First-principles data

According to r²SCAN-D4//ωB97X-D3(BJ), the gas-phase ion-pair formation e⁻ + CClI3 → CClI2⁺ + I⁻ + e⁻ (remark: not checked against measurements) has a thermochemical threshold at 0 K of 5.95 eV. According to DLPNO-CCSD(T)/CBS//B3LYP-D4 plus ωB97M-V/SMD solvation, the aqueous oxidation of the Si-H bond of Si(OSiH3)(SiH3)(OH)-H (a cluster model of silicon with oxygen) by H2O2 (3 further explicit waters, etchant at 1 mol/L, an alternative to the lowest path found, multistep oxidation) (remark: this method missed its lab check) has a largest free energy barrier at 25 °C measured from the reactants or any preceding minimum of 123.8 kJ mol⁻¹. According to transition-state theory on rev-vdW-DF2//r²SCAN+rVV10, the etch step (*O)3SiF + NH3(g) → (*O)2SiF(NH2) + *OH (NH3 breaking the Si-O back bond) on amorphous SiO$_2$ with a surface OH density of 4.1 nm⁻² (site: Si, initial bonds: F 1.58 Å, O 1.60 Å, O 1.61 Å, O 1.63 Å, bond broken: 1.61 Å, cell area: 1.45 nm²) (remark: r2SCAN+rVV10 missed its lab check on barriers; a higher saddle may lie on the way; one patch of a glass that a learned potential made; one site of one small amorphous model; the reference surface relaxed to a lower form; the surface is metastable, as it has a lower form) has a log10 reaction rate (s⁻¹ per free site, from gas, 1 Torr, 250 °C) of -2.6, a log10 reaction rate (s⁻¹ per free site, from gas, 1 Torr, 600 °C) of -0.8, a log10(k/s⁻¹) for barrier crossing from the adsorbed state at 25 °C of -5.8, a log10(k/s⁻¹) for barrier crossing from the adsorbed state at 250 °C of 1.7 and a log10(k/s⁻¹) for barrier crossing from the adsorbed state at 600 °C of 5.7. According to LAK on r²SCAN geometries, an O atom (bonded to 2 Ga and 1 Zn at 1.82 to 1.99 Å) in amorphous In-Ga-Zn oxide (In:Ga:Zn = 1:3:2) (defect-free, quenched sample 5) (remark: such values missed their lab check; a learned potential made the glass) has a ¹⁷O NMR quadrupolar coupling parameter C_Q of 4.19 MHz.